Formula  Space group  Functional  Estimated Ce³⁺ 5d–4f photoluminescence (PL) energy [eV]
La2MgSnO6  P21/c  an estimate of Ce³⁺'s light (r2SCAN+U ΔSCF and a learned potential's force constants, scaled to measurement)  3.49